## a-InGaO (In:Ga = 1:1), O atom (bonded to 3 In; 2.83 Å from the defect) at an O vacancy (charge +2; the missing O was bonded to 1 In and 2 Ga; nearest metals In at 2.2 Å, Ga at 2.4 Å, Ga at 2.8 Å, In at 2.9 Å and In at 3.4 Å)
LAK on r2SCAN geometries results
remark: such values missed their lab check; a learned potential made the glass; includes a lasting rearrangement of the glass
quadrupole coupling C_Q of ¹⁷O: 4.56 MHz

## a-InGaO (In:Ga = 3:1), O atom (bonded to 3 In; 2.93 Å from the defect) at an O vacancy holding two H (charge +2; as one H on metal and a hydroxyl; the missing O was bonded to 3 In and 1 Ga; nearest metals In at 2.1 Å, Ga at 2.2 Å, In at 2.2 Å, In at 2.5 Å and In at 3.4 Å)
LAK on r2SCAN geometries results
remark: such values missed their lab check; a learned potential made the glass
quadrupole coupling C_Q of ¹⁷O: 5.07 MHz

## a-In–Ga–Zn–O with cation ratio In:Ga:Zn = 2:1:3, O atom (bonded to 3 In and 1 Zn; 2.98 Å from the defect) at an O vacancy holding one H (charge -1; as H on metal; the missing O was bonded to 3 In and 1 Zn; nearest metals In at 2.0 Å, Zn at 2.4 Å, In at 2.4 Å, In at 2.5 Å and Zn at 2.9 Å)
HSE06 on r2SCAN geometries results
remark: such values missed their lab check; a learned potential made the glass; metals trap two of the electrons, and in HSE06 such forms are almost never as stable as charge +1; includes a lasting rearrangement of the glass
quadrupole coupling C_Q of ¹⁷O: 1.68 MHz

## a-In–Ga–Zn–O with cation ratio In:Ga:Zn = 1:3:6, O atom (bonded to 1 In, 2 Ga and 1 Zn; 3.03 Å from the defect) at an O vacancy holding one H (charge -1; as H on metal; the missing O was bonded to 2 Ga and 1 Zn; nearest metals Ga at 1.7 Å, Zn at 1.9 Å, Ga at 2.5 Å, Zn at 3.2 Å and Ga at 3.3 Å)
r²SCAN results
remark: not checked against measurements; a learned potential made the glass; it may ionize in a larger cell; metals trap two of the electrons, and in HSE06 such forms are almost never as stable as charge +1; without the cell's charged background, about 0.2 eV higher per unit of positive charge; with the core hole its sign may differ
initial-state O 1s binding-energy shift (relative to its element's mean in the defect-free film): -0.24 eV
initial-state O 1s binding-energy shift (relative to the same atom without the defect): -0.06 eV

## theta-aluminum oxide, Hf_Al–H_i pair, charge +1, spin 1/2, on the Al site with 6 O at a mean 1.93 Å, about Cs symmetry, nucleus: Al with 6 O at 1.82 to 2.02 Å, 4.09 Å from the atom with the most spin, mean of 2 alike
r2SCAN on HSE06 geometries results
remark: this charge is never the stable one; the isotropic part lacks core polarization
isotropic ²⁷Al hyperfine coupling a: 45.2 MHz
axial ²⁷Al hyperfine coupling b (A∥ = a + 2b): 1.90 MHz

## TiN [Fm-3m], P trapped at a vacancy of Ti, P next to 3 N, including the vacancy's formation, P taken from P2 gas, removed Ti referred to the pure element
r2SCAN+rVV10 on rescaled r2SCAN geometries results
remark: not checked against measurements
solution energy (without zero-point energy): 5.27 eV
solution energy (with zero-point energy from r2SCAN): 5.31 eV

## adsorbed Co monomer on N-modified Cu(111) (¼ ML N)
r2SCAN+rVV10 results
remark: this method missed its lab check on metal adatoms; functionals disagree on its spin; the added element's arrangement is assumed; one such structure, met by chance
adsorption energy from the free atom, once it has entered or rearranged the surface: -5.553 eV

## (101) surface of α-cristobalite SiO2 with 4.9 Q³ silanols/nm², band of the Si-O stretch of O bonded to Hf and Si (mixed with the Hf-O stretch of O bonded to Hf and Si; one mode per cell) at the reacting site before the step O-HfCl3* + Me2NNH2 → O-HfCl2(NHNMe2)* + HCl (earlier: HfCl4 binds at O-H and loses Cl as HCl), A_cell = 1.6 nm²
rev-vdW-DF2 results
remark: not checked against measurements
infrared intensity (per cell, field normal to the surface): 410 km/mol

## Al3Li [Pm-3m], interstitial C next to a vacancy of Al, in a hole beside the vacant site
PBEsol results
remark: not checked against measurements
formation energy relative to that of C's most stable site (extreme Al-rich limit, where a native defect costs no energy): 0.85 eV
formation energy relative to that of C's most stable site (extreme Li-rich limit, where a native defect costs no energy): 0.73 eV
formation energy relative to that of C's most stable site (chemical potentials midway between their two extremes): 0.79 eV

## PH3 adsorbed on bare Nb(110), coverage 0.81 per nm², intact
rev-vdW-DF2 results
remark: the same calculation in r2SCAN+rVV10 missed its lab check; partly dissociated, with a bond stretched by over 18%; at best metastable, as a reacted form is lower in r2SCAN+rVV10
adsorption energy (negative if bound): -1.77 eV

## In2O3 in the amorphous state, O atom (bonded to 4 In; 3.38 Å from the defect) at interstitial H (charge +1; as a hydroxyl; nearest metals In at 2.7 Å, In at 2.7 Å, In at 2.7 Å, In at 3.2 Å and In at 3.8 Å)
r²SCAN results
remark: not checked against measurements; a learned potential made the glass; the structure isn't a minimum in HSE06; without the cell's charged background, about 0.2 eV higher per unit of positive charge; with the core hole its sign may differ
initial-state O 1s binding-energy shift (relative to its element's mean in the defect-free film): 0.45 eV
initial-state O 1s binding-energy shift (relative to the same atom without the defect): 0.24 eV

## CH3CH(CH3)OH adsorbed on Ir(111) precovered with 2.5 Me-amd per nm², 1.61 nm² cell, Me-amd: N,N'-dimethylacetamidinate
r2SCAN+rVV10//rev-vdW-DF2 results
remark: the same calculation in rev-vdW-DF2 missed its lab check on clean surfaces
adsorption energy (negative if bound): -0.87 eV

## amorphous InGaZnO4 with 6.9 OH per nm², band of the C-C stretch of CH3 bonded to C (mixed with the wag of SiH2 bonded to N and O; the lower in wavenumber of 2 such; 2 modes per cell) at the reacting site before the step O-H* + O-SiH2(NEt2)* → (O)2SiH2* + HNEt2 (earlier: SiH2(NEt2)2 binds at O-H and loses NEt2 as HNEt2), 1.2 nm² cell
rev-vdW-DF2 results
remark: such values missed their lab check in r2SCAN+rVV10; one small patch, and a learned potential made the glass
harmonic wavenumber (intensity-weighted mean): 904 cm-1

## amorphous SiBCN with 8% H (modelled as Si28B24N54C8H10), reaction B-N + HBr → B-Br + H-N of one molecule with one B-N bond, at one 1.43 Å bond picked as typical, with the attacked B bonded to 2 N and 1 C, and the leaving N to 2 B and 1 Si at angles of 107° and 120° to the bond
PBE0-D3(BJ) on r2SCAN+rVV10 geometries results
remark: the glass is a bond-switching model; this glass's gap and easiest reactions may be those of defects
calculated gap of the cell at Γ (before the molecule comes): 3.82 eV
calculated gap of the cell at Γ (with the molecule beside it, before it reacts): 3.82 eV

## orthorhombic (Pca2_1) ZrO2(001) ferroelectric capacitor with Mo(110) electrodes at zero bias, monodomain film of 8 cation layers, body-centered cubic molybdenum strained to match it, abrupt interfaces, cubic fluorite as the nonpolar reference
PBEsol on r2SCAN+rVV10 geometries results
remark: not checked against measurements
out-of-plane electric field in the film (negative if it opposes the polarization): -0.1 MV/cm

## baddeleyite (zirconium dioxide), C_O–Ti_Zr pair, charge +1, spin 1/2, on the O site with 3 Zr at a mean 2.09 Å, about C1 symmetry, nucleus: Ti with 1 C at 1.97 Å and 6 O at 1.98 to 2.28 Å, part of the defect, 1.97 Å from the atom with the most spin
HSE06 results
remark: not checked against measurements; this charge is never the stable one; the sign means little, as η is near 1
quadrupole coupling eQVzz/h of ⁴⁷Ti: 31.8 MHz
field-gradient asymmetry η: 0.90

## elementary step HCHO* → HCO* + H* on C6H6-covered Mo(110) with 1.7 preadsorbed C6H6 per nm², lateral cell area: 1.75 nm²
harmonic transition-state theory on optB88-vdW//rev-vdW-DF2 results
remark: the same calculation in rev-vdW-DF2 missed its lab check on clean surfaces' barriers; any barrier to entering the layer is left out
log10 of the reaction probability per collision from the gas (300 °C, if the layer doesn't block it): 0.0

## antimonselite (antimony triselenide), C_i defect, using elemental reference phases for the atomic chemical potentials
HSE06 results
remark: a lower state may be missing; not checked against measurements
formation energy with Fermi level in mid gap: 3.35 eV
most stable charge with Fermi level in mid gap: -2 e
formation energy with Fermi level at valence band top (charge +4): 1.32 eV
formation energy with Fermi level at valence band top (charge +2): 1.99 eV
formation energy with Fermi level at valence band top (charge -2): 4.80 eV

## single Pd adatom at a close-packed step of Ni(100)
transition-state theory on r2SCAN+rVV10 with RPBE's prefactor results
remark: this method missed its lab check on barriers
rate per path of descending the step by a hop (25 °C): 1.3e-10 s⁻¹
rate per path of descending the step by a hop (100 °C): 4.1e-06 s⁻¹
rate per path of descending the step by a hop (250 °C): 0.54 s⁻¹
rate per path of descending the step by a hop (400 °C): 370 s⁻¹

## pristine Co(0001), C atom (in CF; bonded to F, and to 3 Co of the surface) of reacted CF2 (split into CF (on Co) and F (on Co)), surface concentration Γ = 1.19 nm⁻²
r2SCAN+rVV10 results
remark: other products may be lower
bond length C-F: 1.32 Å
shortest bond length C-Co (to the surface): 1.86 Å
longest bond length C-Co (to the surface): 1.88 Å
height above the adsorbate-free surface's top heavy atom: 1.3 Å

## amorphous Ga-Zn oxide (Ga:Zn = 5:1), Zn atom (bonded to 4 O; to 3 O without the defect; 3.86 Å from the defect) at an O vacancy holding one H (charge -1; as H on metal; the missing O was bonded to 3 Ga; nearest metals Ga at 1.5 Å, Ga at 1.5 Å, Ga at 1.8 Å, Ga at 3.3 Å and Ga at 3.5 Å)
HSE06 on r2SCAN geometries results
remark: such values missed their lab check; a learned potential made the glass; metals trap two of the electrons
quadrupole coupling C_Q of ⁶⁷Zn: 30.4 MHz

## bond scission in RuCl2(CO)3* yielding RuCl(CO)3* + Cl* on Al-terminated RuAl(100) after adsorption of an additional 14.9 Al atoms nm⁻², lateral cell area: 1.07 nm²
rev-vdW-DF2 results
remark: this method missed its lab check on clean surfaces' barriers; it may split as it lands; the layer is metastable; a lower path, on which other bonds change too, may exist
activation barrier from the adsorbed reactant: 0.72 eV

## AlN2Ti [I41/amd, no. 141], B_i diffusion, via a kick-out step in which B replaces a lattice N atom
r²SCAN results
remark: not checked against measurements
migration barrier for diffusion in three dimensions (without zero-point energy): 0.94 eV
migration barrier for diffusion in three dimensions (with zero-point energy): 0.87 eV

## 0.5 ML O(3-fold hollow)/W(110)-(2×1), C atom (in CH3O; bonded to 3 H and O) of the adsorbed product of the step MeOH → OMe* + H* (MeOH dissociates at a bond to H), surface concentration Γ = 0.88 nm⁻²
r2SCAN ΔSCF on r2SCAN+rVV10 geometries results
remark: its lab check passed, but had no case like this; the product may have lower forms
core-level C 1s binding energy (from the Fermi level, calibrated to one measured line): 286.11 eV